First-principles data

Ti3Se4(21-30) surface (P6_3/m, #176) was studied in r2SCAN, where its surface energy σ equals 0.65 J m⁻².